formula, space group, method, result
La₃MgBi₅, "P6₃/mcm, no. 193", r2SCAN+rVV10, barycentre of the filled part of the Bi 6p band referenced to the Fermi energy -2.06 eV
NaLi₂PuBi₂, "P3̄m1, no. 164", r2SCAN+rVV10, barycentre of the filled part of the Bi 6p band referenced to the Fermi energy -2.07 eV
YMnTe₃, "P2₁/m, no. 11", r2SCAN+rVV10, barycentre of the filled part of the Te 5p band referenced to the Fermi energy -2.76 eV
MgIn₅Te₈, "C2, no. 5", r2SCAN+rVV10, barycentre of the filled part of the Te 5p band referenced to the Fermi energy -3.76 eV
HfTiAs₂, "P6₃mc, no. 186", DFT (r2SCAN), barycentre of the filled part of the As 4p band referenced to the Fermi energy -3.94 eV
Y₆CSe₂S₃, "C2/m, no. 12", DFT (r2SCAN), barycentre of the filled part of the S 3p band referenced to the Fermi energy -5.28 eV
Gd₅C₆Cl₃, "C2/m, no. 12", DFT (r2SCAN), barycentre of the filled part of the Cl 3p band referenced to the Fermi energy -5.61 eV
CsYbInTe₃, "Cmcm, no. 63", r2SCAN+rVV10, barycentre of the filled part of the In 5s band referenced to the Fermi energy -7.24 eV; number of electrons in occupied 5p states per In atom 1.8; number of electrons in occupied 5s states per Te atom 1.7; barycentre of the filled part of the Te 5s band referenced to the Fermi energy -11.79 eV; number of electrons in occupied 5p states per Te atom 4.6; barycentre of the filled part of the Te 5p band referenced to the Fermi energy -3.16 eV
Sn₅TeSe₅, "C2/m, no. 12", r2SCAN+rVV10, barycentre of the filled part of the Te 5p band referenced to the Fermi energy -3.46 eV; number of electrons in occupied 4p states per Se atom 4.5; barycentre of the filled part of the Se 4p band referenced to the Fermi energy -2.91 eV
Sc₂HfTiAs₄, "P2/m, no. 10", DFT (r2SCAN), barycentre of the filled part of the As 4s band referenced to the Fermi energy -11.56 eV; number of electrons in occupied 4p states per As atom 4.0; barycentre of the filled part of the As 4p band referenced to the Fermi energy -3.55 eV
Ac₄AuI₅, "C2/m, no. 12", r2SCAN+rVV10, barycentre of the filled part of the I 5p band referenced to the Fermi energy -4.65 eV
Y6SnAs3S2, C2/m, DFT (r2SCAN), barycentre of the filled part of the As 4s band referenced to the Fermi energy -11.14 eV; number of electrons in occupied 4p states per As atom 4.0; barycentre of the filled part of the As 4p band referenced to the Fermi energy -3.04 eV; number of electrons in occupied 3p states per S atom 4.8; barycentre of the filled part of the S 3p band referenced to the Fermi energy -4.88 eV
LaRhP₂, "R3̄m, no. 166", DFT (r2SCAN), barycentre of the filled part of the P 3p band referenced to the Fermi energy -4.01 eV
In₂Ta₂NbSe₆, "R32, no. 155", DFT (r2SCAN), barycentre of the filled part of the Nb 4d band referenced to the Fermi energy -2.55 eV; number of electrons in occupied 4p states per Se atom 4.4; barycentre of the filled part of the Se 4p band referenced to the Fermi energy -3.61 eV
MnGaSn₂S₅, "Cmc2₁, no. 36", r2SCAN+rVV10, barycentre of the filled part of the Sn 5s band referenced to the Fermi energy -5.70 eV; number of electrons in occupied 5p states per Sn atom 1.7; number of electrons in occupied 3p states per S atom 4.6; barycentre of the filled part of the S 3p band referenced to the Fermi energy -3.43 eV
Ba2GaTeS5, Cmc21, r2SCAN+rVV10, barycentre of the filled part of the Te 5s band referenced to the Fermi energy -12.02 eV; number of electrons in occupied 5p states per Te atom 3.3; number of electrons in occupied 3p states per S atom 4.9; barycentre of the filled part of the S 3p band referenced to the Fermi energy -3.17 eV
Sn3SeS3, Cmcm, r2SCAN+rVV10, barycentre of the filled part of the S 3p band referenced to the Fermi energy -3.75 eV
CaAgSnTe₃, "P2₁/m, no. 11", r2SCAN+rVV10, barycentre of the filled part of the Te 5s band referenced to the Fermi energy -11.05 eV; number of electrons in occupied 5p states per Te atom 4.7; barycentre of the filled part of the Te 5p band referenced to the Fermi energy -2.40 eV
AgInSbSe₄, "Imma, no. 74", r2SCAN+rVV10, barycentre of the filled part of the Sb 5s band referenced to the Fermi energy -9.13 eV; number of electrons in occupied 5p states per Sb atom 2.5; number of electrons in occupied 4p states per Se atom 4.6; barycentre of the filled part of the Se 4p band referenced to the Fermi energy -2.85 eV
Y₂MnCoGe₂C, "Cm, no. 8", DFT (r2SCAN), barycentre of the filled part of the Ge 4s band referenced to the Fermi energy -9.09 eV; number of electrons in occupied 4p states per Ge atom 3.1; barycentre of the filled part of the Ge 4p band referenced to the Fermi energy -3.05 eV; number of electrons in occupied 2p states per C atom 3.3; barycentre of the filled part of the C 2p band referenced to the Fermi energy -3.58 eV
Ta₄MoSe₉S, "R3m, no. 160", r2SCAN+rVV10, barycentre of the filled part of the S 3p band referenced to the Fermi energy -3.59 eV
Y₈Si₃SeS₄, "R3̄m, no. 166", DFT (r2SCAN), barycentre of the filled part of the S 3p band referenced to the Fermi energy -4.89 eV
Sn₅PSe₄, "I4/mmm, no. 139", r2SCAN+rVV10, barycentre of the filled part of the Se 4p band referenced to the Fermi energy -3.49 eV
Sc₄MgC₂Te, "P6̄m2, no. 187", DFT (r2SCAN), barycentre of the filled part of the Te 5p band referenced to the Fermi energy -3.75 eV